Calculated properties

Calculations on O vacancy with 2 added F atoms near the amorphous Al2O3/amorphous InGaZn4O7 interface (0.7 Å into the a-Al2O3 from interface 1) with HISS (remark: one site in one model; shallow levels aren't counted) yield a stable charge state q for any EF in the a-InGaZn4O7 gap of 0.00 e.
With PBEsol ΔSCF on r²SCAN+rVV10 geometries, we obtain for an S atom (bonded to H and C, and to Ga of the surface; donating an H bond to O) of intact adsorbed EtSH on amorphous InGaZnO4 with 6.9 OH per nm² (coverage 0.86 per nm²) (remark: not checked against measurements; one small patch, and a learned potential made the glass; the surface is metastable, as it has a lower form) a S 2p3/2 binding energy shift vs. S bound to H and C in gaseous EtSH of -0.82 eV.
Calculations on an adatom of O on free-standing monolayer ZrNCl (β) with dielectric-dependent range-separated hybrid r²SCAN (remark: one charge is never the lowest in HSE06 (negative U); such values missed their lab check) yield a (-1/-2) double acceptor level above the valence band of 3.37 eV, a (-1/-2) double acceptor level below the conduction band of 0.52 eV and a (-1/-2) charge transition level relative to the vacuum level of -4.60 eV.
Calculations on the dissociation of adsorbed NO into adsorbed N and adsorbed O on N/Ti-terminated TiN(100) with RPBE//rev-vdW-DF2 yield an activation barrier relative to the adsorbed reactant of 0.93 eV.
With ωB97M-V with measured sublimation enthalpies and rev-vdW-DF2's formation energy of the solid, we obtain for Ni(CH2CHCH2)2(g) + 2 SiH4(g) → NiSi2(s) + 3 C2H2(g) + 6 H2(g) (remark: this method missed its lab check) a reaction enthalpy at 298 K of 3.42 eV.
With ωB97M-V//ωB97X-D3(BJ), we obtain for dissociative electron attachment to gas-phase InH3(OH2) yielding H⁻ and InH2(OH2) (remark: not checked against measurements) a thermodynamic threshold energy at 0 K of 2.38 eV.
Calculations on In2O3 (Ia-3) with Zr on 3.12% of the In sites (9.5×10²⁰ cm⁻³) (periodic array of neutral dopants, site beside 6 O, at the undoped r2SCAN lattice, site symmetry 2, no spin-orbit coupling) with HSE06 on r²SCAN geometries (remark: this method missed its lab check; another form is close in energy, and other methods may prefer it) yield a calculated doped-minus-undoped band gap difference using the host-like band edges of 0.013 eV.
Calculations on a free-standing (110) slab of tetragonal (P42/nmc) HfO2 with 6 cation layers (Miller indices referred to a 3.6 × 3.6 × 5.2 Å cell, clean surface, symmetry-constrained) with one-shot HSE06 on r²SCAN+rVV10 orbitals and geometries (remark: not checked against measurements; keeps its phase only while its symmetry is held) yield a specific surface energy (mean of both faces) of 1.9 J/m2 and an energy with respect to the bulk monoclinic (P21/c) phase of 660.2 meV per cation.
Calculations on the gas-phase dissociative electron attachment e⁻ + AlMe2(CH2tBu) → AlMe2 + CH2tBu⁻ with B2GP-PLYP-D3(BJ)//ωB97X-D3(BJ) (remark: not checked against measurements) yield a thermodynamic threshold energy at 0 K of 3.29 eV.
With r²SCAN+rVV10//rev-vdW-DF2, we obtain for the reaction Si(CH3)2(OC(CH3)(CHC(CH3)(O)))* → Si(CH3)(OC(CH3)(CHC(CH3)(O)))* + CH3* on Ir(111) (remark: not checked against measurements) a reaction energy with each species adsorbed separately of -0.45 eV.
Calculations on the Mo + Ag system (two neutral atoms in free space) (lowest potential curve found, separated-atom asymptote set to zero) with scalar-relativistic LDA (remark: not checked against measurements) yield a V(r = 1.3 Å) of 51.99 eV, a V(r = 1.4 Å) of 33.67 eV, a V(r = 1.5 Å) of 21.65 eV, a V(r = 1.6 Å) of 13.45 eV, a V(r = 1.8 Å) of 4.435 eV and a V(r = 2 Å) of 0.443 eV.
With DD-PBE0 on HSE06 geometries, we obtain for gallium replacing indium (Ga_In) in bixbyite In2O3 (Ia-3) (charge +1, spin 1/2, on the In site with 6 O at a mean 2.18 Å, about C1 symmetry, nucleus: O with 1 Ga at 2.13 Å and 2 In at 2.23 to 2.34 Å, with the most spin) an isotropic hyperfine parameter a for ¹⁷O of -41.0 MHz, a uniaxial hyperfine constant b of the oxygen-17 nucleus (A∥ = a + 2b) of -112 MHz, an electric quadrupole interaction constant eQV_zz/h of O-17 of -12.5 MHz and a spin-up minus spin-down electron count in the atom's Voronoi cell of 0.741 electrons.
With rev-vdW-DF2, we obtain for coherently strained Ta on Ir(111) (remark: the same calculation in r2SCAN+rVV10 missed its lab check on wetting) a ΔE per atom for adding monolayer 1 from unstrained bulk metal (< 0 for wetting) of -0.07 eV, a differential formation energy per atom of monolayer 2 (reference: unstrained bulk metal) of 0.18 eV, a differential formation energy per atom of monolayer 3 (reference: unstrained bulk metal) of 0.39 eV, an excess surface energy of the monolayer-covered substrate over the bare substrate, bulk-metal reference of -0.16 J/m2, a binding energy per atom of the first monolayer relative to free atoms (positive = bound) of 8.32 eV and an energy of the substrate-capped first monolayer relative to the uncapped overlayer, per film atom of -0.97 eV.
Calculations on wurtzite AlN with Ga on 16.7% of the cation sites (stress-free, one quasi-random Al40Ga8N48 cell, uniform polarization reversal through the layered hexagonal structure) with LDA yield a Ps = ΔP/2 along the c axis of 136.8 μC cm⁻².
Calculations on the reaction La* + 3 Cl* + 2 PMe3(g) → La vacancy + LaCl3(PMe3)2(g) at a top La atom (originally bonded to 8 Cl) on LaCl3(10-10) (1.96 nm² cell) with HSE06-D3(BJ)//r²SCAN+rVV10 (remark: not checked against measurements) yield an overall energy of reaction per atom etched of 2.73 eV.
With PBE0-D3(BJ), we obtain for the gas-phase reaction AlEt2Cl → AlHEtCl + C2H4 a modulus of the imaginary harmonic frequency of the transition structure of 640 cm⁻¹, a C···H separation in the TS structure for the bond undergoing scission of 1.746 Å, an Al···C separation in the TS structure for the bond undergoing scission of 2.122 Å and a RTS(Al-H) for bond formation of 1.662 Å.